DFT results

When Mg3Rh2PtIn3 (P-62m) is calculated with DFT-PBEsol, the bulk modulus B is 107 GPa.

We ran PET-OMAD-S (machine-learned potential) on chalcopyrite zinc tin antimonide (biaxially strained by +3.6% in the (001) plane, cell otherwise fixed) and found that its E(ε) − E(0) is 23.00 meV per atom and its mean biaxial stress (tension positive) is 3.029 GPa.

We ran RPA@r²SCAN on Nb3Ru (Fm-3m, cubic) and found that its ΔHf is -0.22 eV per atom.

We ran DFT-PBEsol on Sr2CaRuS6 (I4/m) and found that its C44 is 14.71 GPa, its Hill-averaged Poisson ratio is 0.366, its polycrystalline longitudinal sound velocity is 5.010 km/s, its shear sound speed (polycrystalline) is 2.300 km/s and its Debye temperature ΘD from the average sound velocity is 277.2 K.

We ran r²SCAN+SOC on RuAl2 (Fddd) (+1% biaxial strain in the (100) plane) and found that its mean atomic volume is 14.0 A^3/atom.

When AuAg (P-6m2, hexagonal) is calculated with DFT-r2SCAN, the DOS near EF (about ±0.2 eV) is 0.227 states/eV per atom and the ⟨vF⟩ is 12.75 10⁵ m/s.

We ran r²SCAN+rVV10 on YPtNi (Imma, orthorhombic) and found that its ΔHf is -0.86 eV per atom.

We ran vdW-DF2 on LaNi2P2 (I4/mmm, tetragonal) (pressure: 6 GPa) (remark: without LO-TO splitting) and found that its highest-frequency Γ mode without LO–TO splitting is 289 cm-1.

When ScBiO4 (C2/c, monoclinic) is calculated with M08-SO, the theoretical Eg (direct) is 5.226 eV.

Experiment gives Si3N4 (Fd-3m) a band gap of 5.05 eV (γ, spinel, direct). When gamma-silicon nitride is calculated with SCAN, the theoretical Eg (direct) is 4.046 eV.

We ran DFT-HSE06 on GaAlN2 (Pmc21, orthorhombic) ((001) biaxial strain, ε = -3%) and found that its theoretical bandgap energy is 4.59 eV.

When Ta2NbV3Mn6 (Cmmm, orthorhombic) (biaxially strained by +3% in the (010) plane, cell otherwise fixed) is calculated with BLYP, the theoretical bandgap energy is 0.00 eV.

When NaRbKSb (F-43m, cubic) is calculated with DFT-PBEsol, the mass density is 3.008 g cm⁻³, the average nearest-neighbour interatomic distance is 3.641 angstrom, the lattice constant a is 8.409 angstrom and the average distance from the Na site to its 8 nearest neighbors is 3.641 angstrom.

We ran r²SCAN+rVV10 on La2Pb2SO3Cl2 (Pm, monoclinic) and found that its mean atomic volume is 23.4 A^3/atom.

We ran DFT-PBEsol on LaIr3Pt2 (P6/mmm, hexagonal) and found that its lowest optical-branch frequency at the BZ center (negative for an imaginary mode) is 51.55 cm-1.

We ran PBEsol+D3 on RbK4AuSb2 (R-3m, rhombohedral) and found that its ΔHf is -0.48 eV per atom.